Compound  System  Functional  Remark  Infrared intensity per cell for polarization perpendicular to the surface [km/mol]
amorphous SiO2 with a surface OH density of 4.1 nm⁻²  band of the rock of CH3 bonded to N (the 3rd highest in wavenumber of 4 such; 2 modes per cell) at the reacting site after the step O-H* + SiMe2(NMe2)2 → O-SiMe(NMe2)2* + CH4, 1.5 nm² cell  r2SCAN+rVV10  not checked against measurements; one small patch, and a learned potential made the glass; the product may have lower forms  61